1. cubic NiSi2 in Fm-3m, #225, Cd_i diffusion: r2SCAN meta-GGA net atomic charge of Cd from Bader analysis, lowest-energy state 0.28 e, magnetic moment of the cadmium atom in the minimum-energy configuration 0 μ_B, defect-induced volume change upon relaxation, lowest-energy state 24.9 Å³, d_min(Cd-Ni) in the lowest-energy configuration 2.53 Å, d_min(Cd-Si) in the lowest-energy configuration 2.63 Å
2. tetragonal Ti2CN in I4_1/amd, #141, Cd_i diffusion, atomically ordered alloy: r2SCAN meta-GGA net Bader charge of the Cd atom in the transition state 0.55 e, transition-state cadmium magnetic moment 0 μ_B, relaxation volume at the saddle point 28.5 Å³, shortest Cd–N separation in the transition-state geometry 1.96 Å, shortest Cd–C separation in the transition-state geometry 1.99 Å, shortest Cd–Ti separation in the transition-state geometry 2.22 Å
3. hexagonal MoC in P-6m2, #187, Cd_i diffusion: r2SCAN meta-GGA net atomic charge of Cd from Bader analysis, lowest-energy state -0.02 e, magnetic moment of the cadmium atom in the minimum-energy configuration 0 μ_B, defect-induced volume change upon relaxation, lowest-energy state 21.4 Å³, d_min(Cd-C) in the lowest-energy configuration 2.07 Å, d_min(Cd-Mo) in the lowest-energy configuration 2.34 Å
4. cubic Cu in Fm-3m, #225, vacancy-assisted Cd migration, on the Cu sublattice, in a pair with one Cu vacancy: r2SCAN meta-GGA net atomic charge of Cd from Bader analysis, lowest-energy state 0.22 e, magnetic moment of the cadmium atom in the minimum-energy configuration 0 μ_B, defect-induced volume change upon relaxation, lowest-energy state 4.4 Å³, d_min(Cd-Cu) in the lowest-energy configuration 2.56 Å
5. WC in P-6m2, Cd migration by the vacancy mechanism, on C's site, paired with a vacancy of C: r2SCAN meta-GGA net Bader charge of the Cd atom in the transition state -0.17 e, transition-state cadmium magnetic moment 0 μ_B, relaxation volume at the saddle point 17.4 Å³, shortest Cd–C separation in the transition-state geometry 2.07 Å, shortest Cd–W separation in the transition-state geometry 2.35 Å
6. zincblende CdTe in F-43m, #216, As_Te–H_i pair, charge 0, atom: Cd with 1 As at 2.62 Å and 3 Te at 2.86 to 2.87 Å, 2.6 Å from the defect: r2SCAN meta-GGA net Bader charge on Cd in the ground state 0.58 e, Bader charge difference Δq of Cd (defective minus pristine crystal) -0.02 e
7. RuTi in Pm-3m, Cd on Ru's site: r2SCAN meta-GGA partial charge on cadmium from Bader analysis -0.63 e, local magnetic moment on Cd 0 μ_B, Ω_rel 6.5 Å³, minimum Cd-Ti distance 2.72 Å, minimum Cd-Ru distance 3.07 Å
8. one Cd atom on free-standing single-layer h-BN with an SW (55-77) defect, binding site reached from above the sheet: r²SCAN+rVV10 (remark: the atom heals the defect) atoms-in-molecules (AIM) charge on Cd 0.03 e, Hirshfeld atomic spin moment, Cd 0.00 μ_B, spin moment of the whole cell (N↑ − N↓) 0.0 μ_B, minimum Cd–N distance 3.56 Å, minimum Cd–B distance 3.58 Å
9. cubic W in Pm-3n, #223, vacancy-assisted Cd migration, on the W sublattice, in a pair with one W vacancy: r2SCAN meta-GGA net atomic charge of Cd from Bader analysis, lowest-energy state 0.01 e, magnetic moment of the cadmium atom in the minimum-energy configuration 0 μ_B, defect-induced volume change upon relaxation, lowest-energy state -4.1 Å³, d_min(Cd-W) in the lowest-energy configuration 2.76 Å